First-principles data

Formula & Symmetry & Theory & Result \\
\hline
La₄AlCl₃ & Pm3̄m, no. 221 & linear response in PBEsol & electron-phonon coupling λ 0.46 \\
Li2VO3(OH) & Pmn21 & r²SCAN, static, by perturbation theory & powder's static d 2.74 pm/V; static d for like polarisations in the best direction 6.63 pm/V \\
lithium aluminum chloride & I4̄, no. 82 & r²SCAN+rVV10 & hydrostatic piezoelectric coefficient 0.0 pC/N; largest piezoelectric shear coefficient 28.4 pC/N; largest coupling of a shear thickness vibration 5.4 % \\
MoBeB & I4₁md, no. 109 & PBEsol, fully quasi-harmonic & mean linear thermal expansion at 300 K in the full quasi-harmonic approximation by PBEsol 6.7 10⁻⁶/K \\
HgInPb & P3m1 & anisotropic Eliashberg theory in PBEsol & superconducting temperature by anisotropic Eliashberg theory 4.1 K \\
Rh5Cd2In37 & P422 & r²SCAN & volume 24.7 Å³ per atom \\
Ba2Sb & I4/mmm & r²SCAN+rVV10, for the best-conducting or the mean polarisation & photon energy at which transitions between bands give an ε2 of 1 for the best-conducting or the mean polarisation 0.33 eV \\
WMo₂Te₆ & Cm, no. 8 & r²SCAN & electron effective mass 0.46 electron masses \\